According to LDA, cubic ZrNi5 in F-43m (remark: doubtful) has a density of states within about 0.4 eV of the Fermi level of 1.065 states/eV per atom.